Calculated properties

ScPtP in P-62m was studied in r²SCAN, where its optical dielectric constant (real part, 633 nm) equals 9.7 and its imaginary relative permittivity (2nk) at 633 nm equals 17.
L12 TaRh3 in No. 221 was studied in r²SCAN, where its Im ε_inter at ħω = 3 eV equals 41 and its Im ε_inter at ħω = 5 eV equals 11.
Rb2RhBr2F4 in No. 139 was studied in r²SCAN shifted to the HSE06 gap, where its RI at 589 nm (polarization ⊥ c) equals 1.73 and its index of refraction for c-polarized light (589 nm) equals 2.21.
Within r²SCAN+rVV10, CsAgCmSe3 in No. 63 is found to have a cell volume per atom of 30.2 A^3/atom.